Calculated properties

rev-vdW-DF2 predicts that the band of the bend of OH bonded to Si (the higher in wavenumber of 2 such; 2 modes per cell) at the reacting site after the step O-SiMe3* + Sn(NMe2)4 → O-Sn(NMe2)3* + SiMe3(NMe2) (earlier: SiMe3(NMe2) binds at O-H and loses NMe2 as HNMe2) on SiO2(101) (α-cristobalite, 4.9 single silanols/nm²) (1.6 nm² cell) (remark: not checked against measurements; the product may have lower forms) has an IIR per cell (E ⊥ surface) of 21 km/mol.